DFT results

When C14H14CdCl2N2O4 (P-1) is calculated with r²SCAN+rVV10, the elastic constant (C24) is -6.4 GPa, the elastic constant (C25) is -4.4 GPa, the elastic constant (C26) is 1.9 GPa, the elastic constant (C34) is -24.8 GPa, the elastic constant (C35) is -6.6 GPa and the elastic constant (C36) is 2.3 GPa. When K2Na2SeS (P4mm) is calculated with r²SCAN+rVV10, the calculated band gap is 2.84 eV.